Calculated properties

Formula & Space group & Case & Functional & Average DOS within approximately ±0.2 eV of the Fermi level [states/eV per atom] \\
\hline
Nb3Te4 & P63/m & (0001) surface, 3.6 Å film & r²SCAN+rVV10 & 0.542 \\